Compound & Space group & System & Theory & Shortest B···B pair distance d$_{min}$ [Å] \\
\hline
Ba4BO7 & P1 & far pair & r²SCAN & 3.918 \\